First-principles data

- alpha-alumina, Se at the O position (Se_O), in the q = 0 charge state: DFT (r2SCAN) (remark: such values missed their lab check, which had only other elements) initial-state Al 2p binding-energy shift from the perfect crystal (mean over 2 atoms 2.2 Å from the defect's centre, the lower in value of 2 sorts there) -0.26 eV, initial-state Al 2p binding-energy shift from the perfect crystal (mean over 2 atoms 2.2 Å from the defect's centre, the higher in value of 2 sorts there) -0.10 eV